Computed values

Compound	Space group	Case	Method	Remark	Result	measured
wurtzite aluminum arsenide (101̄0)	-	17.4 Å film	DFT-PBE	-	surface formation energy 0.6 J/m^2	-
pyrite-type PtP2	Pa-3	(001) surface, 11.4 Å film	DFT (LDA)	doubtful: it includes the strain energy of another functional's geometry	surface formation energy 1.9 J/m^2	-
tetragonal iron	I4/mmm, no. 139	neutral interstitial H (Hᵢ), 32-atom cell, from the pure elements	DFT-PBE	-	formation energy E_f 0.2 eV	-
CdI2-type hafnium disulfide	-	nanosheet, 3 layers	HSE06@PBE	-	calculated bandgap energy 2.0 eV	HfS2 (P-3m1): band gap 1.96 eV (n-type)
tetragonal CuZnAl₄	I422, no. 97	-	PET-MAD-S 1.6 (machine-learned potential)	-	B0 103 GPa	-
tetragonal GaBP₂	P4̄m2, no. 115	-	DFT-r2SCAN	-	volume 16 Å³ per atom	-
face-centered cubic cobalt	-	Nb substitutional (NbCo), 1 in 27	DFT-PBE	doubtful	net magnetic moment of the simulation cell (spin only) 41.72 μB	-
trigonal RhCo₂	P3̄m1, no. 164	-	DFT-PBE	-	net magnetization 1.4 μ_B/atom	-
MgCdHg₂Br₈	-	nanosheet	DFT-PBE	-	ionization potential 7.0 eV	-
trigonal Ga₃AlSb₄	P3m1, no. 156	As on the Sb site (AsSb) (site 1 of 4), 1 in 16	DFT-PBEsol	doubtful: it includes the strain energy of another functional's geometry	substitutional energy -0.2 eV	-
cubic HfNiSi (110)	F4̄3m, no. 216	4.0 Å film	DFT-PBEsol	-	electron affinity (EA) 3.7 eV	-
cubic Ag₃Pd	Pm3̄m, no. 221	-	DFT-PBE	-	density of states N(E) averaged over approximately EF ± 0.4 eV 0.265 states/eV per atom; G_VRH 33.56 GPa; Young's modulus (Voigt–Reuss–Hill average) 91.13 GPa; mixing energy relative to Ag and Pd in the Fm3̄m structure -53.15 meV atom⁻¹; ν_VRH 0.357; longitudinal wave velocity of the polycrystalline aggregate 3.822 km/s	-